ωB97M-V/SMD//B3LYP-D4 run on aqueous oxidation of the Si-H bond of SiH(CH3)2-H (a cluster model of hydrogen-rich SiC or SiCO) by peracetic acid, +3 explicit H2O, 1 M etchant, 1-step oxidation (remark: this method missed its lab check; probably too high, as this functional overestimates saddles with a long O-O bond) finished: electronic energy of the transition state relative to the separated reactants (Si-O forms, H-O forms, Si-H breaks, O-O breaks and 2 H transfers) = 97.0 kJ/mol